Simulation summary

Crystal  Space group  Case  Theory  Remark  Result
Ag₂Te₂S  C2/m, monoclinic  (010) face, 6.4 Å film  DFT (PBEsol)  -  work function 4.92 eV
RhCu₂Al₄  Cmmm, orthorhombic  -  HSE12s  -  density of states within about 0.4 eV of the Fermi level 0.189 states/eV per atom
KAgZrF6  P312  neutral He interstitial, 27-atom cell, from the pure elements  MACE-MPA-0+D3(BJ) (machine-learned potential)  -  formation energy -0.07 eV
orthorhombic FeSi₂  -  silver dopant on an iron site (Ag_Fe) (site 2 of 2), 1 in 8  DD-RSH-CAM  doubtful: the moment doesn't fit the electron count, so bands are partly filled on this k-mesh  calculated gap between filled and empty levels 0.000 eV; net spin moment of the cell 2.5 μB; largest spin moment on one atom 2.725 μB